| formula | space group | system | theory | remark | change in the relaxed work of separation per Sb atom (its segregation energy from the crystal to the new surface, negative if it embrittles) [eV] | relative change in the relaxed work of separation (from the pure crystal's) [%] |
|---|---|---|---|---|---|---|
| Rh (elemental rhodium) | Fm-3m | brittle cleavage along a (111) sheet of Sb solutes occupying Rh lattice sites, 4.0 Sb per nm² or 1 per 4 primitive cells of the plane, neutral cell, cut between atomic planes 2.19 Å apart | PBEsol on rescaled r²SCAN geometries | the same calculation in r2SCAN missed its lab check | -1.58 | -20.8 |